Computed values

Calculations on the reaction [CH3O3S]* + Ru(EtCp)2 → EtCp* + [CH3O3S]Ru(EtCp) (Ru(EtCp)2 = bis(ethylcyclopentadienyl)ruthenium) at a full inhibitor layer of methanesulfonic acid (bound by MeSO3H + OH* → CH3SO3* + H2O; 0.7 per nm²) on amorphous SiO2 with a methylated surface, used as a model of SiOCH, having 2.8 Si-CH3 and 1.4 OH per square nanometer (1.45 nm² cell) with ωB97M-V//r2SCAN+rVV10 (remark: not checked against measurements; a higher saddle may lie on the way; from a constrained structure, not a true saddle; one patch of a glass that a learned potential made; the slab may have a lower form) yield a transition-state energy (relative to the separated reactants) of 3.40 eV and an activation barrier (from the adsorbed state) of 4.15 eV.
With r2SCAN+rVV10, we obtain for the reaction Hf(MeCp)2Me(OMe) → Hf(MeCp)2(OMe)* + Me* (Hf(MeCp)2Me(OMe) = methoxo(methyl)bis(methylcyclopentadienyl)hafnium) at a full inhibitor layer of trimethoxy(propyl)silane (bound by Si(nPr)(OMe)3 → SiC5H13O2* + CH2O* + ½ H2; 2.0 per nm²), less one molecule per cell, on bare W(110) (1.48 nm² cell) (remark: not checked against measurements; from a constrained structure, not a true saddle; the reference layer relaxed to a lower form) a transition-state energy (relative to the separated reactants) of -1.48 eV, an activation barrier (from the adsorbed state) of 0.46 eV and a shift of the transition-state energy by the inhibitor (inhibited less uninhibited surface, each at its best site) of 1.61 eV.